At the PBE level, In4Tl4I3ClBr4 (space group #107) shows a hole mass (harmonic mean over directions) of 0.409 m_e.
According to r²SCAN, Mg2GeSiN4 (space group #4) has a hole mass (harmonic mean over directions) of 1.614 m_e.
According to LDA, Sb2O2BrI (space group P4mm) (remark: doubtful) has a hole mass (harmonic mean over directions) of 0.604 m_e.
According to r²SCAN, GaIn2Sc3N6 (space group #12) (remark: doubtful) has a hole mass (harmonic mean over directions) of 0.617 m_e.